First-principles data

Formula	Space group	Method	E<sub>f</sub> [eV/atom]
Mg3FeAl12Si4O24(BO3)4	Pm	r²SCAN+U	-3.17
Au<sub>3</sub>In<sub>2</sub>Sn	Immm	r2SCAN meta-GGA	-0.18
Ca<sub>2</sub>Cu<sub>4</sub>SnAs<sub>3</sub>	P-4m2	r2SCAN meta-GGA	-0.53
Mg<sub>4</sub>In<sub>15</sub>Sn	P4/mmm	r2SCAN meta-GGA	-0.04
YRh<sub>3</sub>Sn<sub>2</sub>	P6/mmm	r2SCAN meta-GGA	-0.64
C<sub>9</sub>H<sub>12</sub>N<sub>2</sub>O<sub>4</sub>	P2<sub>1</sub>	r²SCAN+rVV10	-0.23
PuIBrF	R3m	r²SCAN+rVV10	-2.54
Pt<sub>2</sub>Si<sub>3</sub>	P6<sub>3</sub>/mmc	r2SCAN meta-GGA	-0.54
Ba<sub>2</sub>PtO<sub>4</sub>	I4/mmm	r2SCAN meta-GGA	-2.02
Mg<sub>8</sub>Zn<sub>2</sub>Ga	C2/m	r2SCAN meta-GGA	-0.06
BeAl<sub>2</sub>Po<sub>4</sub>	I-4	r²SCAN+rVV10	-0.23
LiPd	P-6m2	r2SCAN meta-GGA	-0.41
Y2ScZn	P4mm	r2SCAN meta-GGA	-0.16
CeNi<sub>2</sub>Sb<sub>2</sub>	P4/nmm	r2SCAN meta-GGA	-0.70
CsLiNpTe3	Cmcm	r²SCAN+rVV10	-1.25
Ag<sub>2</sub>Au	Cm	r2SCAN meta-GGA	-0.05
SrIrVO<sub>6</sub>	C2	r2SCAN meta-GGA	-2.06
Ca<sub>5</sub>Ni<sub>2</sub>Sb	I4/mcm	r2SCAN meta-GGA	-0.41
Sr<sub>2</sub>Ag<sub>3</sub>AuGa<sub>4</sub>	P-4m2	r2SCAN meta-GGA	-0.39
Mn<sub>3</sub>Zn<sub>7</sub>	C2/m	r2SCAN meta-GGA	-0.08
Y4Zn2InAl	R-3m	r2SCAN meta-GGA	-0.47
Y<sub>8</sub>Ge<sub>5</sub>S	I-4	r2SCAN meta-GGA	-1.12
CeMnPuO<sub>6</sub>	P4<sub>2</sub>nm	r²SCAN+U	-2.90
YbAl<sub>3</sub>CmO<sub>7</sub>	Cmm2	r2SCAN meta-GGA	-3.35